Formula, Space group, System, Theory, Remark, Result
N on O's site in amorphous In-Zn oxide (In:Zn = 1:5), -, "mean over 3 sites with 2 In + 2 Zn around the defect's anion, Fermi level at the conduction band minimum, against ½N2 and ½O2", HSE06, "a learned potential made the glass; not checked against measurements, and a related check on crystals missed; a single hole may be bound too weakly", formation energy at charge 0 4.69 eV
CH2F2/Si(100)-(2×1) with OH and H on opposite ends of each dimer and every OH on the same side of the row, -, "coverage 0.85 per nm², intact", r2SCAN+rVV10, -, slab deformation energy 0.05 eV; E(adsorbate in adsorbed geometry) − E(relaxed free adsorbate) 0.01 eV; interaction energy of the deformed adsorbate and surface -0.41 eV; nonlocal correlation contribution to the adsorption energy (dispersion) -0.17 eV; adsorption-induced change in zero-point energy 0.03 eV; highest-frequency harmonic mode of the adsorbate 3154 cm^-1
IGZO, R3m, "vanadium-on-Zn substitution, ordered model, charge +3, no free-carrier scattering, 1e20 defects/cm³", HSE06 (partly with r2SCAN force constants) + T-matrix and Boltzmann transport, "the same calculation in r2SCAN missed its lab check on dopants that give free carriers; the defect's scattering is probably a little low; the real, disordered material conducts heat much less well", avg. phonon-defect relaxation rate 1/τ_def (f = 0.5 THz) 0.12 ns⁻¹; avg. phonon-defect relaxation rate 1/τ_def (f = 1 THz) 2.1 ns⁻¹; avg. phonon-defect relaxation rate 1/τ_def (f = 1.5 THz) 16 ns⁻¹; avg. phonon-defect relaxation rate 1/τ_def (f = 2 THz) 130 ns⁻¹; avg. phonon-defect relaxation rate 1/τ_def (f = 3 THz) 85 ns⁻¹; avg. phonon-defect relaxation rate 1/τ_def (f = 4 THz) 120 ns⁻¹
water interstitial (H2O or 2 OH) in amorphous In-Ga-Zn oxide of atomic ratio In:Ga:Zn = 3:1:2, -, "mean over sites beside voids, Fermi level at the conduction band minimum, against water vapour", HISS, "a learned potential made the glass; not checked against measurements, and a related check on crystals missed; without dispersion", "formation energy (charge 0, as two hydroxyls) -1.16 eV; formation energy (charge 0, as a whole molecule) -0.39 eV"
iPr-dad adsorbed on Co/Si-terminated CoSi(100) precovered with 15.4 Si per nm², -, "1.56 nm² cell, iPr-dad: 1,4-diisopropyl-1,4-diazabutadiene", RPBE//rev-vdW-DF2, the same calculation in rev-vdW-DF2 missed its lab check on clean surfaces; the surface itself rearranges; an adsorbed state may be short-lived; the layer is metastable, energy of adsorption (negative = exothermic) -0.56 eV; ΔΔE_ads vs. clean surface (positive = weaker binding) -0.04 eV
CHNH* on Ru(0001), -, -, optB88-vdW//rev-vdW-DF2, the same calculation in rev-vdW-DF2 missed its lab check, E_f [CH4(g)/NH3(g)/H2(g) reference] 0.65 eV
"Sc-substituted rutile TiO2 (8-f.u. supercell, 2 Sc_Ti, 1 oxygen vacancy)", -, "lowest arrangement found, (001) film at 0% biaxial strain, space group Imm2, the ideal rutile cell's axes a ≤ b, single domain at 0 K and fixed strain", PBEsol, the same calculation in r2SCAN+rVV10 missed its lab check; undoped rutile TiO2 comes out much too soft, average total (electronic + ionic) dielectric constant 40.0; total (electronic + ionic) out-of-plane dielectric constant 41.3; static relative permittivity along the a axis 39.3; static permittivity εb 39.3; static k value in the c direction 41.3
"SiO2 (amorphous, 4.1 surface OH per nm²)", -, "O atom (in C3H8ClOSi; bonded to H and Si; donating an H bond to O) of the adsorbed product of the step O-Si(nPr)Cl2* + H2O → O-Si(nPr)Cl(OH)* + HCl (earlier: Si(nPr)Cl3 binds at O-H and loses Cl as HCl), coverage 0.69 per nm²", PBEsol ΔSCF on r2SCAN+rVV10 geometries, "its lab check passed, but had no case like this; one small patch, and a learned potential made the glass; the surface is metastable, as it has a lower form; the product may have lower forms", binding energy Eb of the oxygen 1s level with respect to the vacuum level of the surface without adsorbates (calibrated to one measured line) 538.13 eV; O 1s chemical shift referenced to the substrate's own O 1s line -0.03 eV
platinum monosilicide, Pnma, "randomly distributed O interstitials, 3.0 per 100 lattice sites", LDA on PBEsol geometries, the perfect host distorts too; many defects may have changed form on relaxing, "g(EF), electronic density of states per atom at the Fermi level 0.23 states/(eV atom)"
B1 yttrium(III) phosphide, -, r2SCAN structure, HSE06, "its Fermi surface is small, so slight doping could change this greatly", ρ₀λ figure of merit in the constant-mean-free-path approximation 156 ×10⁻¹⁶ Ω m²
vanadium-doped 2H-MoSe2 (P63/mmc) at a doping level of 5.0×10²⁰ atoms/cm³ (3.12% Mo-site substitution), -, "bulk layered crystal, periodic array of neutral dopants, at the undoped r2SCAN+rVV10 lattice, site symmetry -6m2", r2SCAN+rVV10, not checked against measurements, mean bond distance between the vanadium atom and its first neighbours 2.478 Å; V offset from the regular lattice position 0.00 Å; average first-nearest-neighbor (1NN) distance at the host site prior to substitution 2.530 Å
amorphous In-Ga-Zn-O (In:Ga:Zn = 2:2:1), -, "In atom (bonded to 4 O at 2.05 to 2.20 Å), defect-free, quenched sample 7", r2SCAN, "such values missed their lab check, which had only other elements; a learned potential made the glass", ¹¹⁵In NQCC (C_Q) 300 MHz; η (EFG) 0.49